First-principles data

transition-state theory on optB88-vdW//r²SCAN+rVV10 run on bare Cu(111), bis(cyclopentadienyl)cobalt adsorbed on a full inhibitor layer of acetylacetone (enol) (bound by Hacac → C5H7O2* + ½ H2; 2.7 per nm²), 1.48 nm² cell, gas at 10 Pa (remark: not checked against measurements; the inhibitors move aside, over an unknown barrier; with estimated vibrations) finished: log10 of the equilibrium fractional coverage by the intact molecule, ignoring reactions (250 °C) = -4.6
transition-state theory on ωB97M-V//r²SCAN+rVV10 run on amorphous Si3N4 surface with 4.3 NH2 nm⁻² and 4.3 NH nm⁻², bis(cyclopentadienyl)ruthenium adsorbed on a full inhibitor layer of acetylacetone (enol) (bound by Hacac + NH2* → C5H7O2* + NH3; 3.4 per nm²), 10 Pa gas pressure, 1.16 nm² cell (remark: not checked against measurements; one patch of a glass that a learned potential made; the slab has a lower form; with estimated vibrations) finished: log10 of the equilibrium fractional coverage by the intact molecule, ignoring reactions (250 °C) = -6.2
transition-state theory on optB88-vdW//r²SCAN+rVV10 run on amorphous SiO2 with 4.1 OH per nm², bis(ethylcyclopentadienyl)ruthenium adsorbed on a full inhibitor layer of butanoic acid (bound by nPrCOOH + OH* → C4H7O2* + H2O; 3.4 per nm²), less one molecule per cell,, 1.45 nm² cell, gas at 10 Pa (remark: not checked against measurements; one patch of a glass that a learned potential made; the slab has a lower form; with estimated vibrations) finished: log10 of the equilibrium fractional coverage by the intact molecule, ignoring reactions (250 °C) = -5.0
transition-state theory on HSE06-D3(BJ)//r²SCAN+rVV10 run on amorphous HfO2 film surface with an areal OH density of 6.7/nm², butylamine adsorbed, 10 Pa gas pressure, 1.19 nm² cell (remark: not checked against measurements; one patch of a glass that a learned potential made) finished: log10 of the equilibrium fractional coverage by the intact molecule, ignoring reactions (250 °C) = -0.2